Simulation summary

DD-RSH-CAM predicts that Mo on Pb's site in tetragonal PbTiO3 in P4mm has a shortest Mo–O separation, defect charge +1 of 1.96 Å and a displacement of Mo from the lattice site in charge state +1 of 0.58 Å.
r²SCAN gives an O atom (bonded to 2 In, 1 Ga and 1 Zn; 3.57 Å from the defect) at an O vacancy holding one H (charge +1; as H on metal; the missing O was bonded to 1 In, 2 Ga and 1 Zn; nearest metals Ga at 1.9 Å, In at 2.4 Å, Zn at 2.5 Å, Ga at 2.6 Å and Ga at 3.5 Å) in amorphous phase of In-Ga-Zn-O with 3:2:1 cation stoichiometry (remark: not checked against measurements; a learned potential made the glass; without the cell's charged background, about 0.2 eV higher per unit of positive charge; with the core hole its sign may differ) an initial-state O 1s core-level binding energy shift relative to the O average in the defect-free film of 0.48 eV and an initial-state oxygen 1s core-electron binding energy minus that of the same atom without the defect of 0.25 eV.
HSE06-D3(BJ)//r2SCAN+rVV10 predicts that the reaction O-H* + Ta(NtBu)(NMe2)3 → O-Ta(NtBu)(NMe2)2* + HNMe2 (first ligand exchange) on hydroxylated α-Al2O3 (0001) with a bridging OH density of 15.3 nm⁻² (slab area 1.37 nm² per cell) (remark: not checked against measurements; includes a rearrangement after desorption; other bonds change too) has a desorption energy of the gaseous byproduct of -1.34 eV.
r²SCAN predicts that Bi migration by the vacancy mechanism in ZrN in Fm-3m (on Zr's site, paired with a vacancy of Zr, rich limits set by the pure elements or spontaneous vacancies, ignoring other compounds) (remark: this method missed its lab check; diffusion in real samples may be far faster) has a Q with thermal equilibrium vacancies (Zr-rich limit) of 6.15 eV and a Q with thermal equilibrium vacancies (N-rich limit) of 3.93 eV.
rev-vdW-DF2 predicts that Ta(NH3)Cp2 adsorbed on N-terminated ε-TaN(10-11) has a shortest adsorbate-to-substrate Ta–N bond distance of 2.04 Å, a shortest bond between an Ta atom of the adsorbate and an Ta atom of the surface of 2.94 Å, a shortest adsorbate-to-substrate C–Ta bond distance of 2.32 Å, a shortest adsorbate-to-substrate H–Ta bond distance of 2.16 Å, a d_max(Ta-C) within the adsorbate of 2.51 Å and a longest intra-adsorbate C-C bond length of 1.54 Å.
ωB97M-V/SMD//B3LYP-D4 predicts that the aqueous cleavage of the Si-N bond of SiCl(OH)2-NHSiH3 (a cluster model of nitride with leftover Cl) by HF with H3PO4 (reactants plus 3 explicit H2O, preformed etchant complex conc. 1 M, associative mechanism, alt. to lowest path found) (remark: this method missed its lab check; ωB97M-V's Si-N barriers are far below those from measured etch rates) has a free energy of activation ΔG_act (25 °C, max. rise from reactants or any prior minimum) of 51.3 kJ mol⁻¹.
rev-vdW-DF2 predicts that an ordered monolayer of the sulfonic acid C12H26O3S (R-SO3H → RSO3* + H*, R = dodecyl, H* on a surface anion) on uncoated MgO(100) substrate (grafting density 3.79 molecules/nm², 1 per simulation cell) (remark: this kind of calculation missed its lab check; such changes were mostly too negative) has a coating-induced vacuum level shift without band bending of 0.81 eV.
transition-state theory on HSE06//r2SCAN+rVV10 with r2SCAN+rVV10's prefactor gives a single Sn atom adsorbed on monolayer 1T-SnS2 (remark: the same calculation in r2SCAN+rVV10 missed its lab check on barriers; the program warned about an electronic state; may depend on the cell and k-mesh) a surface-diffusion hop rate per path, lowest-barrier direction, 25 °C of 2.3e+08 s⁻¹, a surface-diffusion hop rate per path, lowest-barrier direction, 100 °C of 1.6e+09 s⁻¹, a surface-diffusion hop rate per path, lowest-barrier direction, 250 °C of 1.4e+10 s⁻¹ and a surface-diffusion hop rate per path, lowest-barrier direction, 400 °C of 4.5e+10 s⁻¹.
TASK gives Zn_Si point defect close to the interface of amorphous SiO2 on amorphous InGaZnO4 (at a depth of 5.7 Å in amorphous SiO2 from interface 2, 4-fold coordinated by O) (remark: one site in one model; shallow levels aren't counted; includes a wider rearrangement of the stack) an equilibrium charge state for EF = E_VBM of a-InGaZnO4 of 0.00 e and a stable charge q with the Fermi energy at the amorphous InGaZnO4 conduction-band edge of -2 e.
ωB97M-V//ωB97X-D3(BJ) gives the reactant complex of the gas-phase reaction WCl5 + Si(OSiH3)3 → WCl4 + SiCl(OSiH3)3 (triplet; second reactant: a molecular model of an E′ centre, which is a threefold Si with an unpaired electron; surface modeled: silica) (remark: not checked against measurements; strong spin-orbit coupling is left out) a H_rel (298 K, separated reactants as zero) of -56.8 kJ mol⁻¹.
RPBE ΔSCF on r2SCAN+rVV10 geometries gives a Mo atom (in F4Mo; bonded to 4 F, and to Al of the surface) of reacted MoF6 (split into F4Mo (on Al) and 2 × F (on Al)) on bare Al(111) (coverage 0.91 per nm²) (remark: its lab check passed, but had no case like this; its calibration, in a metal, may not carry over; other products may be lower; less sure for a transition metal in a compound) a Mo 3d5/2 core-level binding energy (CLBE, Fermi-level reference, aligned to one measured peak) of 228.41 eV.
r²SCAN predicts that N_i at the C core of the vacancy-type Frank partial in hexagonal SiC (carborundum) in P6_3mc (4H polytype, b = 1/4[0001], line direction ⟨11-20⟩, fault plane (0001), lowest-energy core found, one defect every 12.3 Å along the line) (remark: this method missed its lab check in Si; the clean core has a lower form, which was corrected for; the core shifts or is rebuilt, so it depends on the defects' spacing) has a binding energy to the dislocation (positive = attractive) for a mid-gap Fermi level, charge state +1 at the core and 0 in the bulk of 4.14 eV, a dislocation binding energy of the defect with charge +2, positive if attractive of 5.17 eV, a dislocation binding energy of the defect with charge +1, positive if attractive of 4.90 eV, a dislocation binding energy of the defect with charge 0, positive if attractive of 4.03 eV and a dislocation binding energy of the defect with charge -1, positive if attractive of 4.00 eV.
TASK predicts that substitutional C on the Si site with added F near the SiO2/4H-SiC{0001} interface (4H-SiC(0001) Si-face/SiO2, interface no. 1, 3.2 Å on the semiconductor side) (remark: one site in one model; includes a wider rearrangement of the stack; its depth differs with its charge; the same calculation in HSE06 missed its lab check) has a thermodynamic charge-state transition energy (+3/+1) measured from the valence band top of 4H-SiC of 0.32 eV.
r²SCAN gives H_i in a-In-Hf-Zn-O (In:Hf:Zn = 3:1:2) (charge +1, H bonded to an O whose neighbours are Hf at 2.10 Å, In at 2.32 Å, In at 2.38 Å, next O at 1.54 Å from the H) (remark: a learned potential made the glass; this method's wavenumbers just missed their lab check) a harmonic O–H stretch wavenumber of 2778 cm-1, a R_O-H of 1.009 Å and a H Bader charge of 0.61 e.
r2SCAN+rVV10 gives the band of the antisymmetric C-H stretch of CH3 bonded to O (2 modes per cell) at the reacting site before the step OMe* → O* + CH3* (earlier: OMe is adsorbed alone) on clean (110) surface of molybdenum (supercell cross-section 1.1 nm²) a d_avg of the bonds involved in the stretching mode of 1.093 Å and an interatomic force constant along the bond axis, from the Cartesian Hessian of 30.0 eV/Å².
r2SCAN+rVV10 predicts that a C atom (bonded to 3 H and C; one of 4 alike) of intact adsorbed SiH2(NEt2)2 on bare Ir(111) (coverage 0.63 per nm²) (remark: at best metastable, as a reacted form is lower) has a bond length d(C-H) of 1.09 Å, a carbon–carbon bond length of 1.52 Å and a vertical distance above the highest heavy atom of the adsorbate-free surface of 3.6 Å.